Simulation summary

Formula & Space group & Case & Functional & Result \\
\hline
CdO & R3m & N substituting for O (site 1 of 3), 1 in 12 & r2SCAN+D3(BJ) & energy of substitution 4.74 eV \\
Al$_{3}$CuLa$_{2}$Zn$_{4}$ & P$\bar{4}$m2, no. 115 & - & r2SCAN+rVV10 & ΔH$_{f}$ -0.40 eV/atom \\